ordered FeSi0.75Ge0.25 (space group #229); r2SCAN; K0 252 GPa